Relaxed structures from a DFT study of interstitial Si in Zn2SnO4 (P4122)

They can include metastable forms and reference structures, such as a clean host or a free molecule. Learned potentials proposed many of the starting structures, and made any amorphous part.

A periodic cell (O64SiSn16Zn32, charge +2), relaxed in r2SCAN with forces of up to 0.19 eV/Å left:
113
Lattice="6.133 6.133 -8.6148 6.133 -6.133 -8.6148 -6.133 6.133 -8.6148" pbc="T T T"
Zn 4.649 6.022 -23.728
O 4.574 3.227 -21.603
O 4.561 6.137 -21.646
Zn 6.128 4.77 -21.537
O 7.713 3.208 -21.445
Zn 4.574 7.646 -20.329
O 2.931 4.575 -19.474
Sn 7.576 3.087 -19.373
O 6.193 4.579 -19.439
O 6.2 1.589 -19.315
O 9.089 1.592 -19.272
O 2.926 1.651 -19.262
O 2.903 7.772 -19.302
Zn 4.577 4.602 -18.311
O 1.574 6.335 -17.369
O 7.794 2.962 -17.299
O 1.524 3.105 -17.287
Sn 3.093 7.68 -17.251
O 1.566 9.117 -17.315
O 4.555 0.073 -17.174
Sn 3.074 1.441 -17.208
Zn 6.106 1.367 -17.239
Sn 9.11 1.376 -17.228
O 4.524 6.218 -17.171
O 4.516 2.964 -17.144
Si 0.141 3.029 -16.309
Zn 1.897 5.034 -16.096
O 0.367 1.61 -15.516
O 0.156 4.4 -15.411
O 9.004 1.284 -15.18
O 3.224 1.62 -15.167
O 6.034 1.569 -15.163
O 3.194 7.736 -15.17
Zn 4.734 0.003 -15.08
Sn 4.723 3.092 -15.074
Zn -1.369 6.012 -15.129
Zn 4.791 6.169 -15.058
O -0.063 7.625 -15.129
O 3.204 -1.555 -14.988
O 6.07 -1.542 -15.009
O 6.091 4.588 -15.004
Sn -1.431 9.136 -15.046
O -0.088 10.7 -15.036
O 3.294 4.608 -14.94
Zn 1.651 1.558 -13.954
Zn 1.555 7.704 -13.993
Zn 7.481 1.54 -13.892
O 4.556 -2.907 -13.001
O 4.552 -0.036 -12.978
O 4.545 3.214 -12.997
O -1.511 6.085 -13.015
O 4.551 6.092 -12.954
O 7.72 -2.909 -12.863
Sn 3.064 -1.422 -12.925
Zn 6.12 -1.359 -12.931
Sn 9.198 -1.417 -12.929
O 1.552 -0.053 -12.87
Sn 3.067 4.702 -12.889
Sn -3.09 4.807 -12.863
Zn 6.118 4.787 -12.91
O 1.524 6.038 -12.903
O 7.685 -0.06 -12.825
O 1.528 3.219 -12.836
O 7.694 3.252 -12.831
Zn -0.035 4.703 -12.812
O -1.631 3.306 -12.668
Zn -1.521 7.727 -11.853
Zn 4.555 1.567 -11.839
O 2.931 -1.565 -10.856
O 6.233 -4.578 -10.783
Sn 7.564 -3.031 -10.826
O 6.205 -1.538 -10.846
Zn 1.392 -0.005 -10.754
Zn 7.506 0.052 -10.791
Sn 7.538 3.126 -10.76
O 2.902 4.545 -10.845
O -3.242 4.642 -10.819
O 0.064 4.565 -10.772
O 6.169 4.645 -10.785
Zn 1.341 6.135 -10.792
O 0.072 1.538 -10.671
O 2.924 1.577 -10.669
O 6.173 1.618 -10.724
Sn 1.421 3.053 -10.736
Zn 4.579 -1.512 -9.756
Zn 4.519 4.42 -9.736
Zn -1.568 4.601 -9.686
Zn 6.032 -5.38 -8.99
O 4.921 -3.235 -8.654
O 1.564 0.042 -8.654
O 1.588 2.916 -8.676
O -4.481 6.136 -8.727
O 1.494 6.152 -8.732
O 4.564 0.031 -8.551
Zn 0.005 1.36 -8.594
Sn 3.058 1.413 -8.594
Zn 6.108 1.424 -8.632
O 4.563 2.884 -8.509
O -1.553 2.976 -8.525
O 4.411 6.069 -8.527
Zn 1.569 -1.536 -7.498
Zn -4.565 4.567 -7.505
Zn 1.541 4.574 -7.536
O 3.215 1.531 -6.532
O -0.064 1.59 -6.519
Sn -1.433 3.09 -6.453
O 3.195 4.488 -6.368
O 3.199 -1.606 -6.298
Sn 4.264 -3.418 -5.998
Zn 1.561 1.613 -5.426
O 1.546 0.008 -4.276
Zn -1.571 1.589 -3.26
Zn 1.504 0.045 -2.244

A periodic cell (O64SiSn16Zn32, charge +4), relaxed in r2SCAN with forces of up to 0.27 eV/Å left:
113
Lattice="6.133 6.133 -8.6148 6.133 -6.133 -8.6148 -6.133 6.133 -8.6148" pbc="T T T"
Zn 4.774 6.132 -23.876
O 6.083 4.63 -23.644
Zn 6.296 4.66 -21.686
O 4.642 3.316 -21.586
Sn 3.067 4.658 -21.498
O 7.726 3.204 -21.432
Zn 3.712 7.925 -20.971
O 4.594 6.162 -20.881
O 2.853 4.512 -19.46
Sn 7.593 3.075 -19.369
O 6.129 4.747 -19.391
Si 5.379 6.22 -19.425
O 2.928 1.599 -19.278
O 6.179 1.647 -19.318
O 9.043 1.595 -19.29
O 2.801 7.773 -19.305
Zn 4.255 4.234 -18.198
O 4.605 6.214 -17.954
O 1.508 0.051 -17.284
O 7.701 0.094 -17.274
O 1.591 2.931 -17.297
O 7.707 2.99 -17.319
O 1.643 6.197 -17.285
Sn 3.075 7.614 -17.277
O 1.593 9.085 -17.3
O 4.544 0.013 -17.167
O 10.68 0.108 -17.235
Zn 6.114 1.334 -17.234
Sn 3.025 1.366 -17.196
Sn 9.187 1.48 -17.222
Zn 0.042 7.526 -17.199
O 4.567 2.808 -17.091
Zn 1.567 4.58 -16.139
O 3.291 7.624 -15.227
Zn 4.756 -0.014 -15.084
O -0.103 1.552 -15.078
O 3.193 1.56 -15.131
O 6.056 1.555 -15.14
O 9.378 1.584 -15.116
Sn -1.411 3.126 -15.11
O 6.032 4.607 -15.069
Zn -1.337 6.166 -15.069
O -0.022 7.746 -15.12
Sn -1.399 9.23 -15.066
Sn 4.694 3.053 -15.041
O -0.032 4.601 -15.016
O 3.243 4.587 -15.011
O 9.426 -1.459 -14.926
Zn 4.758 6.163 -14.897
Zn 7.642 1.566 -14.074
Zn 1.542 1.54 -13.985
Zn 1.597 7.652 -14.011
O -1.577 3.309 -13.053
O 4.575 -2.967 -13.029
Sn 3.142 -1.475 -12.96
O 4.598 -0.064 -12.977
O 4.579 3.235 -12.998
O -1.559 6.131 -12.985
Zn 6.171 -1.36 -12.936
O 7.819 -0.005 -12.856
Sn 3.051 4.698 -12.918
Zn -0.002 4.785 -12.915
Zn 6.121 4.774 -12.921
O 1.563 6.079 -12.862
O 4.543 6.074 -12.918
O 7.714 -2.919 -12.84
O 1.612 -0.104 -12.826
O 1.587 3.183 -12.823
O 7.808 3.16 -12.837
Zn 4.631 1.585 -11.885
Zn -1.568 7.699 -11.825
Zn 4.555 7.691 -11.812
O 2.978 -1.618 -10.861
O -3.225 4.583 -10.869
O 2.916 4.596 -10.851
O 6.16 4.618 -10.855
Sn 7.511 -3.093 -10.757
O 6.185 -1.551 -10.848
Zn 1.918 0.042 -10.767
Zn 7.442 0.024 -10.751
O 0.179 1.399 -10.755
Sn 1.468 3.115 -10.771
Sn 7.493 3.138 -10.752
O 0.058 4.547 -10.822
Zn 1.387 6.161 -10.77
O 6.169 -4.575 -10.705
O 6.167 1.598 -10.681
O 3.008 1.683 -10.663
Zn 4.632 -1.531 -9.651
Zn -1.577 4.571 -9.724
Zn 4.559 4.62 -9.722
O 1.631 0.12 -8.695
O 1.594 2.962 -8.705
Zn 6.125 -4.718 -8.621
Sn 3.144 1.51 -8.572
O -1.491 2.844 -8.566
O 4.562 -3.184 -8.537
O 4.601 0.1 -8.548
Zn 0.165 1.479 -8.468
O 4.579 3.007 -8.504
Zn -4.552 4.586 -7.559
Zn 1.563 -1.506 -7.527
Zn 1.589 4.637 -7.523
O -0.053 1.531 -6.505
O 3.222 1.66 -6.511
Sn -1.404 3.067 -6.475
O 3.213 -1.522 -6.398
O -2.917 4.507 -6.403
O -0.024 4.557 -6.4
Zn 1.58 1.579 -5.364
Sn 3.05 -1.342 -4.331
O 1.522 -0.036 -4.266
Zn 1.375 0.024 -2.157

A periodic cell (O64SiSn16Zn32), relaxed in r2SCAN with forces of up to 0.15 eV/Å left:
113
Lattice="6.133 6.133 -8.6148 6.133 -6.133 -8.6148 -6.133 6.133 -8.6148" pbc="T T T"
Zn 4.796 6.177 -23.661
O 6.119 4.577 -23.619
O 4.576 3.212 -21.594
O 4.588 6.087 -21.587
O 7.718 3.178 -21.459
Sn 3.075 4.724 -21.513
Zn 6.146 4.754 -21.518
Sn 7.587 3.047 -19.38
O 6.207 4.546 -19.431
O 2.91 4.57 -19.438
O 6.226 1.543 -19.312
O 2.93 1.555 -19.314
O 9.082 1.561 -19.293
O 2.915 7.736 -19.332
Zn 4.58 4.55 -18.313
O 1.636 2.786 -17.354
O 1.305 6.575 -17.438
O 1.606 9.201 -17.363
O 1.567 0.053 -17.296
Sn 3.123 1.353 -17.253
O 7.722 2.902 -17.311
Sn 3.055 7.637 -17.272
O 4.622 0.014 -17.171
Zn 6.172 1.346 -17.233
Zn 0.023 1.397 -17.2
Sn 9.211 1.415 -17.223
O 4.573 2.899 -17.151
O 4.49 6.189 -17.206
O 10.736 0.076 -17.141
Zn 1.838 4.251 -16.158
Zn 7.646 4.534 -16.172
Si 0.267 5.831 -16.175
O 0.093 7.317 -15.273
O 3.225 1.555 -15.17
O 3.19 7.708 -15.203
Zn 4.787 -0.039 -15.077
O 6.113 1.515 -15.142
O 9.336 1.575 -15.148
O -0.062 1.68 -15.11
Sn 4.763 3.009 -15.072
Zn 4.731 6.108 -15.114
Sn -1.438 9.257 -15.057
O 9.345 -1.546 -14.975
Sn -1.521 3.104 -15.048
O 3.321 4.494 -14.979
O 6.073 4.559 -15.033
O -0.466 4.849 -14.876
Zn 1.573 1.542 -14.001
Zn 7.704 1.536 -13.997
Zn 1.629 7.665 -13.961
O 4.561 -2.957 -13.022
O 4.586 -0.09 -12.995
O -1.601 3.225 -12.983
O 4.57 3.2 -13.014
O 4.543 6.078 -13.002
Sn 3.079 -1.453 -12.933
Zn 6.143 -1.419 -12.944
O 1.583 -0.073 -12.871
O 7.69 -0.061 -12.866
O 1.565 3.206 -12.86
O 7.697 3.206 -12.875
Sn 3.072 4.675 -12.923
Zn 6.112 4.78 -12.948
O 1.566 6.044 -12.862
O 7.724 -2.925 -12.845
Zn -0.051 4.801 -12.838
O -1.645 6.102 -12.788
Zn 4.53 1.552 -11.933
Zn 4.577 7.676 -11.852
Zn -1.549 1.564 -11.841
Zn -1.543 7.761 -11.756
O 2.949 -1.594 -10.855
O 6.154 1.66 -10.85
O 2.931 4.535 -10.859
O 6.181 4.591 -10.851
Sn 7.584 -3.08 -10.787
O 6.208 -1.578 -10.842
Zn 1.385 -0.022 -10.787
Zn 7.425 0.049 -10.841
Sn 1.436 3.043 -10.778
Sn 7.583 3.109 -10.837
O -3.207 4.566 -10.826
O 0.074 4.551 -10.812
Zn 1.41 6.112 -10.758
O 6.174 -4.547 -10.705
O 0.066 1.538 -10.713
O 2.95 1.531 -10.695
Zn 4.594 -1.644 -9.747
Zn -1.539 4.558 -9.699
Zn 4.565 4.668 -9.735
Zn 6.058 1.926 -8.866
O 1.608 0.013 -8.687
O 1.581 2.89 -8.711
O 1.6 6.16 -8.674
Zn -0.005 1.345 -8.633
Sn 3.068 1.404 -8.638
O -1.559 2.923 -8.553
O 4.543 -3.189 -8.497
O 4.9 -0.065 -8.468
O 4.484 2.981 -8.544
Zn 1.579 4.541 -7.547
Zn -4.535 4.635 -7.517
O -0.075 1.523 -6.553
O 3.135 1.631 -6.563
Sn -1.422 3.045 -6.48
O -2.899 4.546 -6.386
O -0.032 4.526 -6.411
O 3.072 -1.57 -6.327
Zn 4.274 0.156 -6.113
Zn 1.461 1.572 -5.347
Sn 3.021 -1.448 -4.247
O 1.54 -0.049 -4.24
Zn 1.342 0.021 -2.145

A periodic cell (O64SiSn16Zn32, charge +1, atomic moments summing to 0.7 μB), relaxed in r2SCAN with forces of up to 0.29 eV/Å left:
113
Lattice="6.133 6.133 -8.6148 6.133 -6.133 -8.6148 -6.133 6.133 -8.6148" pbc="T T T"
Zn 4.796 6.153 -23.677
O 4.585 3.177 -21.623
O 4.594 6.065 -21.601
O 7.719 3.18 -21.455
Sn 3.082 4.705 -21.532
Zn 6.152 4.743 -21.522
Zn 4.587 7.678 -20.465
O 2.921 4.571 -19.457
Sn 7.584 3.049 -19.376
O 6.207 4.548 -19.433
O 6.221 1.547 -19.31
O 2.928 1.563 -19.307
O 9.08 1.565 -19.288
O 2.913 7.718 -19.328
Zn 4.581 4.56 -18.313
O 1.297 6.559 -17.406
O 1.591 9.186 -17.369
O 1.563 0.062 -17.292
O 1.624 2.814 -17.348
O 7.72 2.905 -17.309
Sn 3.052 7.638 -17.263
O 4.61 0.024 -17.169
Zn 0.016 1.402 -17.21
Sn 3.114 1.371 -17.245
Zn 6.159 1.354 -17.23
Sn 9.208 1.417 -17.219
O 4.489 6.194 -17.2
O 10.733 0.074 -17.145
O 4.561 2.915 -17.147
Zn 1.834 4.283 -16.157
Zn 7.643 4.531 -16.168
Si 0.239 5.883 -16.162
O 0.038 7.369 -15.251
O 3.217 1.57 -15.167
O 3.186 7.717 -15.196
Zn 4.778 -0.032 -15.078
O 6.103 1.523 -15.141
O 9.339 1.569 -15.148
O -0.063 1.657 -15.112
Sn 4.757 3.02 -15.07
Sn -1.509 3.089 -15.051
Zn 4.732 6.115 -15.102
Sn -1.426 9.225 -15.061
O 9.361 -1.573 -14.989
O 3.311 4.511 -14.972
O 6.073 4.566 -15.026
O -0.016 10.661 -15.019
O -0.434 4.841 -14.906
Zn 1.572 1.542 -14
Zn 7.7 1.534 -14.006
Zn 1.642 7.664 -13.944
O 4.563 -2.953 -13.018
O 4.583 -0.089 -12.997
O -1.589 3.22 -12.985
O 4.569 3.206 -13.01
O 4.546 6.082 -12.99
Sn 3.081 -1.453 -12.934
Zn 6.145 -1.411 -12.949
O 1.581 -0.077 -12.873
O 7.704 -0.072 -12.887
O 1.564 3.208 -12.854
O 7.704 3.2 -12.879
Sn 3.073 4.68 -12.915
Zn 6.115 4.783 -12.943
O 1.562 6.046 -12.856
O 7.729 -2.93 -12.848
Sn -3.108 4.671 -12.848
Zn -0.046 4.795 -12.833
O -1.64 6.09 -12.808
Zn 4.532 1.553 -11.944
Zn -1.547 7.74 -11.755
Zn 4.577 7.681 -11.845
O 2.949 -1.591 -10.853
Zn 7.456 0.043 -10.859
O 6.171 1.645 -10.871
O 2.931 4.535 -10.851
Sn 7.585 -3.074 -10.786
O 6.215 -1.568 -10.842
Zn 1.387 -0.023 -10.785
Sn 1.437 3.043 -10.777
Sn 7.597 3.107 -10.846
O -3.198 4.561 -10.816
O 0.077 4.553 -10.805
O 6.186 4.581 -10.843
O 6.181 -4.546 -10.708
O 0.069 1.536 -10.712
O 2.962 1.539 -10.688
Zn 1.408 6.116 -10.749
Zn 4.6 -1.649 -9.754
Zn -1.531 4.562 -9.686
Zn 4.566 4.673 -9.738
Zn 6.04 1.925 -8.923
O 1.615 0.018 -8.675
O 1.585 2.894 -8.708
O 1.594 6.166 -8.666
Zn -0.007 1.344 -8.631
Sn 3.06 1.414 -8.639
O 4.541 -3.188 -8.5
O 4.886 -0.039 -8.459
O -1.563 2.924 -8.546
O 4.49 2.977 -8.523
Zn 1.576 4.547 -7.545
Zn -4.529 4.634 -7.531
O 3.153 1.643 -6.563
O -0.073 1.53 -6.549
Sn -1.424 3.052 -6.474
O -2.906 4.547 -6.385
O -0.035 4.532 -6.414
O 3.085 -1.577 -6.324
Zn 4.23 0.121 -6.128
Zn 1.459 1.568 -5.34
O 1.552 -0.053 -4.239
Zn 1.347 0.018 -2.142

A periodic cell (O64SiSn16Zn32, charge +3, atomic moments summing to 0.7 μB), relaxed in r2SCAN with forces of up to 0.42 eV/Å left:
113
Lattice="6.133 6.133 -8.6148 6.133 -6.133 -8.6148 -6.133 6.133 -8.6148" pbc="T T T"
Zn 4.76 6.085 -23.712
O 4.564 5.933 -21.668
O 4.547 3.144 -21.631
Zn 6.154 4.686 -21.568
O 7.703 3.249 -21.433
Zn 4.274 7.106 -20.277
O 2.935 4.539 -19.486
Sn 7.557 3.122 -19.355
O 6.18 4.625 -19.44
O 2.913 1.561 -19.287
O 6.21 1.57 -19.345
O 9.073 1.64 -19.294
O 2.852 7.665 -19.234
Zn 4.563 4.537 -18.297
O 1.575 0.04 -17.278
O 1.574 2.899 -17.309
O 7.699 2.91 -17.298
O 1.557 6.173 -17.266
O 1.572 9.042 -17.292
O 4.585 0.052 -17.178
Zn 0.01 1.365 -17.235
Sn 3.071 1.417 -17.227
Zn 6.136 1.367 -17.229
Sn 9.198 1.419 -17.235
O 4.592 6.216 -17.227
Zn 0.001 7.475 -17.226
Sn 3.045 7.545 -17.179
O 10.709 0.062 -17.139
O 4.556 2.914 -17.145
Zn 1.575 4.538 -16.212
Zn 7.654 4.542 -16.167
O 3.213 1.566 -15.158
O 9.345 1.571 -15.158
Zn 4.76 0.002 -15.069
O -0.064 1.55 -15.115
O 6.085 1.558 -15.13
Sn -1.426 3.033 -15.137
Sn 4.704 3.046 -15.081
O -0.083 4.56 -15.088
Zn 4.805 6.134 -15.106
O -0.075 7.583 -15.069
O 3.237 7.706 -15.141
Sn -1.422 9.137 -15.07
O 3.209 -1.587 -14.987
O 6.069 -1.549 -14.998
O 3.18 4.542 -14.992
O 6.071 4.553 -15.008
O -0.054 10.637 -15.041
Zn 1.584 1.448 -14.081
Zn 1.615 7.888 -14.067
Zn 7.695 1.531 -13.994
Zn 0.111 5.541 -13.441
O 4.549 -2.913 -12.991
Sn 9.162 -1.54 -12.959
O 4.573 -0.048 -12.981
O -1.5 3.119 -12.956
O 4.476 3.198 -13
Sn 3.159 4.797 -12.969
O 4.65 6.122 -13.018
Sn 3.083 -1.416 -12.913
Zn 6.131 -1.364 -12.912
O 1.563 -0.054 -12.856
O 7.738 -0.081 -12.862
Zn 6.158 4.756 -12.925
O -1.618 6.088 -12.934
O 7.676 -2.971 -12.833
O 1.306 3.175 -12.764
O 7.753 3.183 -12.827
O 1.723 6.219 -12.841
Si -0.182 3.07 -12.029
Zn 4.62 1.538 -11.863
Zn -1.589 7.725 -11.788
O -0.103 1.736 -11.09
O -0.042 4.325 -10.952
O 3.105 4.78 -10.885
Sn 7.556 -3.08 -10.76
O 6.189 -1.582 -10.832
O 2.911 -1.536 -10.845
Zn 1.378 0.046 -10.817
Zn 7.468 -0.032 -10.759
Sn 7.552 3.052 -10.752
O -3.181 4.502 -10.844
O 6.218 4.563 -10.84
Zn 1.473 6.275 -10.816
O 6.187 -4.577 -10.696
O 2.94 1.577 -10.662
O 6.181 1.559 -10.701
Sn 1.874 3.29 -10.473
Zn 4.57 -1.608 -9.741
Zn -1.656 4.559 -9.589
Zn 4.756 4.591 -9.581
O 1.504 0.063 -8.722
O 1.57 6.138 -8.748
O 4.549 -3.219 -8.554
O 4.559 0.005 -8.598
Sn 3.065 1.349 -8.581
O 1.565 2.892 -8.554
Zn 0.002 1.404 -8.53
O -1.547 2.889 -8.525
O 4.538 2.877 -8.53
Zn -4.56 4.567 -7.532
Zn 1.549 4.637 -7.448
Zn 4.566 -0.062 -6.588
O 3.197 1.502 -6.534
O -0.051 1.572 -6.498
Sn -1.417 3.076 -6.434
O 3.211 4.49 -6.398
O 3.214 -1.637 -6.328
Zn 1.539 1.536 -5.357
Sn 3.04 -1.417 -4.272
O 1.566 -0.062 -4.23
Zn -1.536 1.583 -3.23
Zn 1.373 0.01 -2.142

A periodic cell (O64SiSn16Zn32, charge +4), relaxed in r2SCAN with forces of up to 0.15 eV/Å left:
113
Lattice="6.133 6.133 -8.6148 6.133 -6.133 -8.6148 -6.133 6.133 -8.6148" pbc="T T T"
Zn 4.736 6.128 -23.672
O 4.488 3.183 -21.61
Zn 6.12 4.774 -21.581
O 4.513 6.085 -21.609
O 7.684 3.165 -21.492
Zn 4.529 7.694 -20.439
O 2.886 4.569 -19.456
O 6.204 4.562 -19.532
Sn 7.526 3.024 -19.425
O 2.902 1.595 -19.257
O 6.128 1.551 -19.32
O 9.038 1.587 -19.269
O 2.877 7.725 -19.27
Zn 4.662 4.569 -18.471
O 7.669 0.054 -17.276
O 7.668 2.945 -17.33
O 1.609 3.09 -17.271
O 1.506 9.052 -17.258
O 1.534 0.121 -17.217
O 4.548 0.101 -17.167
Zn 6.124 1.363 -17.219
Sn 9.141 1.442 -17.204
Sn 3.055 1.464 -17.182
O 4.408 6.095 -17.161
O 1.558 6.177 -17.225
Sn 3.039 7.637 -17.208
O 10.638 0.063 -17.106
O 4.421 3.085 -17.076
Zn 0.295 4.646 -16.918
Zn 2.829 4.659 -16.712
Zn 7.622 4.582 -16.161
Zn 4.715 -0.009 -15.075
O 6.072 1.537 -15.136
O -0.103 1.639 -15.112
O 3.215 1.595 -15.124
O 9.251 1.626 -15.127
O -0.385 4.81 -15.081
O -0.313 7.442 -15.059
O 3.166 7.703 -15.144
Sn 4.75 3.042 -14.966
Sn -1.543 3.053 -15.003
Zn 4.786 6.138 -14.954
Sn -1.491 9.178 -15.035
O -0.099 10.644 -15.027
O 3.322 4.573 -14.881
O 6.111 4.56 -14.939
Zn 1.554 1.591 -13.996
Zn 1.528 7.617 -13.983
Zn 7.633 1.549 -13.945
O -1.62 6.12 -13.214
O 4.563 -2.909 -12.977
Sn 3.029 -1.445 -12.954
Zn 6.108 -1.381 -13.012
O -1.623 3.266 -12.976
Sn 9.157 -1.436 -12.92
O 1.545 -0.056 -12.912
O 4.56 -0.094 -12.937
O 4.55 3.194 -12.915
Zn -0.023 4.739 -12.879
O 4.537 6.079 -12.888
O 7.619 -2.907 -12.808
O 7.636 -0.083 -12.832
O 1.519 3.223 -12.82
O 7.686 3.211 -12.801
Sn 3.046 4.687 -12.85
Zn 6.085 4.767 -12.83
O 1.513 6.039 -12.84
Zn 4.546 1.528 -11.821
Zn -1.604 7.702 -11.836
Zn 4.544 7.707 -11.806
O 2.835 -1.57 -10.889
Sn 7.537 -3.078 -10.764
Zn 1.355 0.011 -10.82
Zn 7.485 0.045 -10.802
O 2.879 4.532 -10.791
O -3.233 4.578 -10.805
O 0.003 4.565 -10.813
O 0.007 1.543 -10.691
O 2.9 1.543 -10.657
Sn 1.378 3.054 -10.745
Sn 7.516 3.08 -10.732
O 6.157 4.578 -10.737
Zn 1.343 6.114 -10.735
O 6.15 -4.539 -10.625
O 6.147 1.556 -10.637
O 6.183 -1.54 -10.409
Zn 4.323 -1.633 -9.743
Zn -1.576 4.592 -9.641
Zn 4.517 4.574 -9.637
O 1.521 0.043 -8.68
O 1.542 2.899 -8.666
Zn 6.068 -4.792 -8.57
Zn -0.057 1.345 -8.609
Sn 2.994 1.425 -8.608
Zn 6.086 1.472 -8.595
O 4.52 -3.151 -8.461
O -1.583 2.908 -8.517
O 4.5 2.869 -8.47
O 4.515 -0.009 -8.271
Zn -4.587 4.605 -7.513
Zn 1.513 4.573 -7.55
O 3.264 1.333 -6.484
O -0.076 1.545 -6.516
O 3.237 -1.348 -6.359
Si 4.557 0.008 -6.411
Sn -1.459 3.051 -6.44
O 3.139 4.482 -6.361
O -2.937 4.551 -6.392
O -0.098 4.557 -6.435
Zn 1.48 1.533 -5.322
Sn 2.998 -1.42 -4.241
O 1.533 -0.036 -4.165
Zn 1.336 0.008 -2.071

A periodic cell (O64SiSn16Zn32, charge +2), relaxed in r2SCAN with forces of up to 0.21 eV/Å left:
113
Lattice="6.133 6.133 -8.6148 6.133 -6.133 -8.6148 -6.133 6.133 -8.6148" pbc="T T T"
Zn 4.733 6.11 -23.847
O 4.509 6.018 -21.889
Zn 6.158 4.847 -21.678
O 4.583 3.234 -21.604
O 7.642 3.271 -21.445
Zn 4.18 7.62 -20.758
O 2.881 4.553 -19.543
Sn 7.544 3.123 -19.39
O 6.079 4.857 -19.362
O 2.923 1.603 -19.292
O 9.013 1.631 -19.318
O 6.147 1.673 -19.331
O 2.775 7.759 -19.317
Si 5.355 6.404 -19.183
Zn 4.297 4.271 -18.297
O 4.705 6.251 -17.604
O 1.523 0.064 -17.301
O 7.671 0.103 -17.315
Sn 9.167 1.488 -17.254
O 1.602 2.955 -17.328
O 7.67 3.002 -17.344
O 1.668 6.173 -17.287
Sn 3.077 7.622 -17.273
O 1.586 9.074 -17.295
O 4.544 0.041 -17.178
O 10.666 0.11 -17.221
Sn 3.029 1.396 -17.213
Zn 6.109 1.37 -17.23
Zn 0.074 7.488 -17.204
O 4.55 2.861 -17.113
Zn 1.55 4.573 -16.132
O -0.06 1.583 -15.153
O 9.292 1.631 -15.202
O 3.273 7.654 -15.206
Zn 4.753 0.02 -15.086
O 3.188 1.59 -15.148
O 6.057 1.587 -15.136
Sn -1.442 3.075 -15.094
Sn 4.689 3.079 -15.054
O 6.029 4.622 -15.063
O -0.013 7.688 -15.114
Sn -1.371 9.198 -15.055
O -0.026 10.71 -15.074
O 6.067 -1.55 -15.028
O -0.043 4.553 -14.987
O 3.225 4.597 -14.996
Zn -1.348 6.128 -15.029
Zn 4.749 6.173 -14.935
Zn 1.532 1.584 -13.999
Zn 7.671 1.581 -14.022
Zn 1.582 7.684 -13.992
O 4.515 -2.935 -13.023
Sn 9.157 -1.471 -13.023
Sn 3.064 -1.435 -12.97
O 4.555 -0.055 -12.994
O -1.62 3.178 -13.022
O 4.559 3.235 -13
O 7.675 -2.933 -12.863
Zn 6.127 -1.353 -12.93
O 7.709 -0.043 -12.897
Zn 0 4.719 -12.9
Sn 3.063 4.72 -12.911
Zn 6.13 4.775 -12.922
O -1.552 6.045 -12.939
O 1.559 6.085 -12.853
O 4.556 6.093 -12.924
O 1.591 -0.023 -12.813
O 1.589 3.196 -12.775
O 7.673 3.225 -12.846
Zn 4.643 1.576 -11.894
Zn -1.594 7.688 -11.873
O 2.965 -1.598 -10.865
Sn 7.534 -3.067 -10.788
O 6.186 -1.548 -10.849
Zn 7.48 0.023 -10.791
Sn 7.488 3.106 -10.758
O 0.078 4.532 -10.799
O -3.228 4.56 -10.845
O 2.954 4.629 -10.839
O 6.163 4.613 -10.826
Zn 1.341 6.19 -10.787
O 6.174 -4.556 -10.711
Zn 1.921 0.058 -10.729
O 6.161 1.572 -10.688
Sn 1.542 3.141 -10.7
O 3.071 1.687 -10.643
O 0.394 1.429 -10.461
Zn 4.632 -1.542 -9.661
Zn -1.575 4.571 -9.714
Zn 4.582 4.599 -9.67
Zn 6.122 -4.714 -8.622
O 1.711 0.081 -8.603
Sn 3.199 1.472 -8.56
O 1.674 2.974 -8.649
O 4.549 -3.182 -8.549
O 4.65 0.056 -8.532
O -1.505 2.885 -8.547
O 4.642 2.954 -8.509
Zn 0.275 1.502 -8.331
Zn -4.569 4.586 -7.582
Zn 1.574 -1.538 -7.496
Zn 1.555 4.649 -7.537
O 3.272 1.571 -6.499
Sn -1.429 3.089 -6.468
O 3.219 -1.558 -6.363
O -0.059 1.565 -6.423
O -2.939 4.538 -6.406
O 3.186 4.47 -6.449
Zn 1.622 1.551 -5.348
Sn 3.053 -1.436 -4.299
O 1.562 -0.055 -4.246
Zn -1.58 1.579 -3.198
Zn 1.377 0.022 -2.163
